Computed values

Compound	System	Theory	Remark	Result
Al-substituted 3C-SiC (F-43m) at a doping level of 1.5×10²¹ atoms/cm³ (3.12% of C lattice positions)	periodic array of neutral dopants, at the undoped r2SCAN lattice, no spin-orbit coupling	TASK on r2SCAN geometries	not checked against measurements; the valence band edge is ill-defined	calculated mean energy of the lowest majority-spin impurity band in the gap (above the valence band edge) 0.77 eV; calculated bottom of the lowest majority-spin impurity band in the gap (above the valence band edge) 0.60 eV; calculated top of the lowest majority-spin impurity band in the gap (above the valence band edge) 1.27 eV; filling of the lowest majority-spin impurity band in the gap 100 %; share on Al of the lowest majority-spin impurity band in the gap 20 %; share on Al's neighbors of the lowest majority-spin impurity band in the gap 31 %
In-substituted 3C-SiC (F-43m) at a doping level of 1.5×10²¹ atoms/cm³ (3.12% of C lattice positions)	periodic array of neutral dopants, at the undoped r2SCAN lattice, no spin-orbit coupling	LAK on r2SCAN geometries	not checked against measurements	calculated mean energy of the lowest majority-spin impurity band in the gap (above the valence band edge) 1.38 eV; calculated bottom of the lowest majority-spin impurity band in the gap (above the valence band edge) 1.24 eV; calculated top of the lowest majority-spin impurity band in the gap (above the valence band edge) 1.91 eV; filling of the lowest majority-spin impurity band in the gap 100 %; share on In of the lowest majority-spin impurity band in the gap 32 %; share on In's neighbors of the lowest majority-spin impurity band in the gap 27 %
Ga-substituted 3C-SiC (F-43m) at a doping level of 1.8×10²¹ atoms/cm³ (3.7% of C lattice positions)	periodic array of neutral dopants, at the undoped r2SCAN lattice, no spin-orbit coupling	LAK on r2SCAN geometries	not checked against measurements; the valence band edge is ill-defined	calculated mean energy of the lowest majority-spin impurity band in the gap (above the valence band edge) 0.43 eV; calculated bottom of the lowest majority-spin impurity band in the gap (above the valence band edge) -0.05 eV; calculated top of the lowest majority-spin impurity band in the gap (above the valence band edge) 1.46 eV; filling of the lowest majority-spin impurity band in the gap 100 %; share on Ga of the lowest majority-spin impurity band in the gap 32 %; share on Ga's neighbors of the lowest majority-spin impurity band in the gap 29 %
β-Ga2O3 (space group C2/m) doped with 1.6×10²¹ cm⁻³ W (4.17% substitution on the Ga sublattice)	periodic array of neutral dopants, site beside 6 O, at the undoped r2SCAN lattice, site symmetry m, no spin-orbit coupling	TASK on r2SCAN geometries	not checked against measurements	calculated mean energy of the lowest majority-spin impurity band in the gap (above the valence band edge) 3.44 eV; calculated bottom of the lowest majority-spin impurity band in the gap (above the valence band edge) 3.38 eV; calculated top of the lowest majority-spin impurity band in the gap (above the valence band edge) 3.47 eV; filling of the lowest majority-spin impurity band in the gap 100 %; share on W of the lowest majority-spin impurity band in the gap 81 %; share on W's neighbors of the lowest majority-spin impurity band in the gap 9 %
β-phase Ga2O3 (C2/m) doped on Ga sites to Mo/(Mo + Ga) = 2.5 at.% (9.5×10²⁰ Mo atoms/cm³)	periodic array of neutral dopants, site beside 6 O, at the undoped r2SCAN lattice, no spin-orbit coupling	DFT (r2SCAN)	not checked against measurements	calculated mean energy of the lowest majority-spin impurity band in the gap (above the valence band edge) 2.30 eV; calculated bottom of the lowest majority-spin impurity band in the gap (above the valence band edge) 2.28 eV; calculated top of the lowest majority-spin impurity band in the gap (above the valence band edge) 2.30 eV; filling of the lowest majority-spin impurity band in the gap 100 %; share on Mo of the lowest majority-spin impurity band in the gap 82 %; share on Mo's neighbors of the lowest majority-spin impurity band in the gap 9 %
β-Ga2O3 (C2/m) with W on 8.33% of the Ga sites (3.2×10²¹ cm⁻³)	periodic array of neutral dopants, site beside 6 O, at the undoped r2SCAN lattice, site symmetry m, no spin-orbit coupling	TASK on r2SCAN geometries	not checked against measurements	calculated mean energy of the lowest majority-spin impurity band in the gap (above the valence band edge) 3.34 eV; calculated bottom of the lowest majority-spin impurity band in the gap (above the valence band edge) 3.18 eV; calculated top of the lowest majority-spin impurity band in the gap (above the valence band edge) 3.45 eV; filling of the lowest majority-spin impurity band in the gap 100 %; share on W of the lowest majority-spin impurity band in the gap 81 %; share on W's neighbors of the lowest majority-spin impurity band in the gap 10 %
In-substituted 3C-SiC (F-43m) at a doping level of 1.8×10²¹ atoms/cm³ (3.7% of C lattice positions)	periodic array of neutral dopants, at the undoped r2SCAN lattice, no spin-orbit coupling	DFT (r2SCAN)	not checked against measurements	calculated mean energy of the lowest majority-spin impurity band in the gap (above the valence band edge) 1.24 eV; calculated bottom of the lowest majority-spin impurity band in the gap (above the valence band edge) 0.79 eV; calculated top of the lowest majority-spin impurity band in the gap (above the valence band edge) 2.28 eV; filling of the lowest majority-spin impurity band in the gap 99 %; share on In of the lowest majority-spin impurity band in the gap 34 %; share on In's neighbors of the lowest majority-spin impurity band in the gap 29 %
β-phase Ga2O3 (C2/m) doped on Ga sites to Mo/(Mo + Ga) = 1.67 at.% (6.3×10²⁰ Mo atoms/cm³)	periodic array of neutral dopants, site beside 6 O, at the undoped r2SCAN lattice, no spin-orbit coupling	TASK on r2SCAN geometries	not checked against measurements	calculated mean energy of the lowest majority-spin impurity band in the gap (above the valence band edge) 2.46 eV; calculated bottom of the lowest majority-spin impurity band in the gap (above the valence band edge) 2.46 eV; calculated top of the lowest majority-spin impurity band in the gap (above the valence band edge) 2.46 eV; filling of the lowest majority-spin impurity band in the gap 100 %; share on Mo of the lowest majority-spin impurity band in the gap 82 %; share on Mo's neighbors of the lowest majority-spin impurity band in the gap 10 %